Q: What does r2SCAN+rVV10//rev-vdW-DF2 give for the reaction RuO(tmm)* → Ru(tmm)* + O* on Ru(10-11) (tmm: trimethylenemethane) (remark: the same calculation in rev-vdW-DF2 missed its lab check)?
A: The activation energy (E_a) relative to the adsorbed reactant state is 0.58 eV.